{"compound": "Li2InSbS4", "space_group": "P2/c", "method": "DFT-r2SCAN", "remark": "without LO-TO splitting", "highest optical phonon frequency at Γ [cm-1]": 302}
{"compound": "CdAl2O4", "space_group": "I-4", "method": "DFT-r2SCAN", "remark": "without LO-TO splitting", "highest optical phonon frequency at Γ [cm-1]": 820}